gallium aluminum indium nitride Ga3Al2InN6 [P31m] by DFT (r2SCAN) -> hole effective mass (harmonic mean over directions) 0.529 m_e, arithmetic mean of the Voigt and Reuss shear moduli 107.7 GPa, VRH-averaged elastic modulus E 272.0 GPa, highest phonon frequency at q = 0 for the cell used in the calculation 748.5 cm-1, ΔE_mix vs. P3m1 GaAlN2 and P3m1 GaInN2 -24.03 meV atom⁻¹, polycrystalline Poisson's ratio ν (Hill average) 0.263
NaO3Br [P213] by DFT (PBEsol) -> cell parameter a 6.673 angstrom, D_calc 3.373 g/cm³, avg. NN distance r_NN 1.826 angstrom, average distance between Br and its 3 nearest neighbours 1.682 angstrom [experiment: a = 6.71 Å (gamma-irradiated to 14.84 Mrad, X-ray symmetric focusing camera), density 3.339 g/cm³]
In2PSb [R3m], (11-20) slab, 6.6 Å thick layer by DFT (PBEsol) -> calculated bandgap 0.25 eV
tantalum vanadium carbide Ta2VC3 [I4/mmm] by DFT (r2SCAN) -> cell parameter a 3.099 angstrom, c-axis lattice parameter 13.22 angstrom
Cu, (110) thin film, about 10 Å thick, with nickel in place of the outermost copper by DFT (PBE) (remark: doubtful) -> E_vac − E_F 4.54 eV
gallium scandium oxide GaScO3 [Cm], neutral antisite Ga on the Sc sublattice (6-fold site), calculated in a cell of 30 atoms by DFT (PBE) -> average outward relaxation of the first-neighbor shell around the defect -0.075 angstrom, maximum change in position of a host atom 0.103 angstrom
GeAs, sheet by MACE-MPA-0+D3(BJ) (machine-learned potential) -> formation energy from the elements 0.10 eV/atom
K2MgMnF6 [C2/m], (110) surface, 9.3 Å film by DFT-LDA (remark: doubtful: it includes the strain energy of another functional's geometry) -> surface energy σ 0.59 J/m²
manganese boride Mn2B [I4/mcm], (101) slab, 8.0 Å thick layer by DFT (r2SCAN) (remark: doubtful) -> electronic density of states near the Fermi level (within about 0.2 eV) 1.189 states/eV per atom
Pb2CGe [R3m] by DFT (PBE) -> electronic density of states near the Fermi level (within about 0.2 eV) 0.273 states/eV per atom, average electron speed at the Fermi level 5.456 10⁵ m/s
zinc carbide Zn2C [P42/mnm] by r²SCAN+D4 (remark: doubtful: it includes the strain energy of another functional's geometry) -> formation energy from the elements 0.54 eV/atom
pyrite-type CdSe2, (001) slab, 6.7 Å thick layer by PBE0@PBE -> E_vac − E_VBM 5.95 eV